Simulation summary

crystal & symmetry & theory & calculated bandgap [eV] \\
\hline
K3NaPb2O6 & C2/m & HSE06 & 2.6 \\